Computed values

SCAN gives NaTlFe2S4 (Cm) (remark: not the ground state; doubtful: it includes the strain energy of another functional's geometry) an enthalpy of mixing ΔH_mix from the C2/m end members TlFeS2 and NaFeS2 of 28.72 meV atom⁻¹.